{"formula": "intermetallic Pd2Cu7", "sg": "P-31m, No. 162", "case": "(10-10) slab, 7.8 Å film", "xc": "HSE06", "mean density of states in a window of roughly ±0.2 eV centred on EF [states/eV per atom]": 0.245}